Compound	Space group	System	Functional	Remark	²⁵Mg Fermi contact term a_iso [MHz]	²⁵Mg axial hyperfine parameter b (A∥ = a + 2b) [MHz]
cubic BN	F-43m, no. 216	Mg–H defect pair (Mg_B–H_i), charge -1, spin 1/2, about C3v symmetry, nucleus: Mg with 1 H at 1.67 Å and 4 N at 1.80 to 1.85 Å, part of the defect, 1.67 Å from the atom with the most spin	r2SCAN on HSE06 geometries	this charge is never the stable one; the isotropic part lacks core polarization	1.84	-1.55